DFT results

Task: estimate the r2SCAN+rVV10 result for the band of the O-H stretch of hydrogen-bonded OH bonded to Si (one mode per cell) at the reacting site after the step O-H* + HfCl4 → O-HfCl3* + HCl on α-cristobalite SiO2(101) with 4.9 single silanols per nm² (1.6 nm² cell) (remark: not checked against measurements; the product may have lower forms).
Answer: IR intensity per cell with the field normal to the surface 110 km/mol

Task: estimate the PBEsol result for the band of the umbrella of SnH3 bonded to Ge (one mode per cell) at the reacting site after the step SnH4(g) → SnH3* + H* (at neighbouring atoms of two dimers in one row (bare Ge and bare Ge)) on bare silicon (001) surface with a 2×1 reconstruction (cell area 2.4 nm²) (remark: not checked against measurements; the product may have lower forms; rough, from few k-points).
Answer: in-plane infrared intensity Ix + Iy per cell 83 km/mol

Task: estimate the rev-vdW-DF2 result for the band of the umbrella of CH3 bonded to Si (3 modes per cell) at the reacting site after the step SiMe3(NMe2) → SiMe3* + NMe2* on Ru(0001), with a quarter layer of O in hcp hollows (2×2) (cell area 1.0 nm²) (remark: not checked against measurements; the product may have lower forms).
Answer: IR intensity per cell with the field normal to the surface 4.5 km/mol

Task: estimate the PBEsol result for the band of the N-H stretch of hydrogen-bonded NH bonded to two Si (the higher in wavenumber of 2 such; one mode per cell) at the reacting site after the step N-H* + SiHCl3 → N-SiHCl2* + HCl on β-Si₃N₄(0001) functionalized with NH₂ at 6.0/nm² and NH at 6.0/nm² (cell area 1.5 nm²) (remark: not checked against measurements; the product may have lower forms; rough, from few k-points).
Answer: in-plane infrared intensity Ix + Iy per cell 420 km/mol

Q: What does r2SCAN+rVV10 give for the band of the symmetric N-C stretch of CH2 bonded to C and N (mixed with the C-C stretch of CH3 bonded to C; rock of CH3 bonded to C; the higher in wavenumber of 2 such; one mode per cell) at the reacting site before the step O-H* + O-SiH2(NEt2)* → (O)2SiH2* + HNEt2 (earlier: SiH2(NEt2)2 binds at O-H and loses NEt2 as HNEt2) on amorphous InGaZnO4 with 6.9 OH per nm² (1.2 nm² cell) (remark: not checked against measurements; one small patch, and a learned potential made the glass)?
A: The IR intensity per cell with the field normal to the surface is 21 km/mol.

Q: What does r2SCAN+rVV10 give for the band of the bend of CH bonded to Al and two C (mixed with the bend of CH bonded to two C; one mode per cell) at the reacting site after the step RuCp2 → Ru(C5H5)* + C5H5* on uncovered (111) face of aluminum (cell area 1.1 nm²) (remark: not checked against measurements; the product may have lower forms)?
A: The IR intensity per cell with the field normal to the surface is 0.0 km/mol.

Q: What does PBEsol give for the band of the wag of PH2 bonded to Ge (one mode per cell) at the reacting site after the step PH3(g) → PH2* + H* (at the two atoms of one dimer (bare Ge and bare Ge)) on bare germanium (001) surface with a 2×1 reconstruction (cell area 2.6 nm²) (remark: not checked against measurements; the product may have lower forms; rough, from few k-points)?
A: The in-plane infrared intensity Ix + Iy per cell is 140 km/mol.

Task: estimate the rev-vdW-DF2 result for the band of the symmetric Mo-O stretch of OH bonded to three Mo (one mode per cell) at the reacting site after the step H2O → OH* + H* (H2O dissociates at a bond to H) on Mo(110)-(2×1)-O with O in threefold hollows at half-monolayer coverage (cell area 1.1 nm²) (remark: not checked against measurements; the product may have lower forms).
Answer: IR intensity per cell with the field normal to the surface 2.4 km/mol

Task: estimate the rev-vdW-DF2 result for the band of the bend of CH bonded to two C and Hf (the 5th highest in wavenumber of 6 such; 4 modes per cell) at the reacting site after the step O-H* + HfCp2Cl2 → O-Hf(C5H5)2Cl* + HCl on hydroxylated (-111) face of monoclinic-phase HfO₂ with singly coordinated OH at 2.3 nm⁻² and bridging OH at 2.3 nm⁻² (cell area 1.3 nm²) (remark: not checked against measurements; the product may have lower forms).
Answer: IR intensity per cell with the field normal to the surface 2.3 km/mol

Q: What does PBEsol give for the band of the rock of CH3 bonded to N (the 2nd highest in wavenumber of 4 such; 2 modes per cell) at the reacting site after the step SiMe3(NMe2) → SiMe3* + NMe2* on bare La₂O₃(0001) in its hexagonal phase (cell area 1.2 nm²) (remark: not checked against measurements; the product may have lower forms)?
A: The IR intensity per cell with the field normal to the surface is 3.2 km/mol.